Computed values

Gd3NbO7 (space group Cmcm) / r2SCAN meta-GGA / Curie-Weiss temperature θCW: -15 K